Formula & Symmetry & Case & Method & Substitution energy [eV] \\
\hline
orthorhombic Sn$_{3}$Zn$_{4}$AuSr$_{2}$ & C222, #21 & substitutional cadmium on the zinc site ($\mathrm{Cd_{Zn}}$) (site 2 of 3), 1/12 substitution & DFT (r2SCAN) & 0.08 \\